{"formula": "TiV₄Pt₅(110) surface", "sg": "P4/mmm", "case": "film 5.7 angstroms in thickness", "xc": "DFT-PBEsol", "DOS within ~0.2 eV of EF [states/eV per atom]": 1.126, "spin polarization P close to the Fermi level [%]": 1.08, "largest atomic spin magnetic moment [Bohr magnetons]": 0.554}
{"formula": "HfZr₄CN₄(010) surface", "sg": "Imm2", "case": "film 9.1 angstroms in thickness", "xc": "DFT-PBEsol", "DOS within ~0.2 eV of EF [states/eV per atom]": 0.332}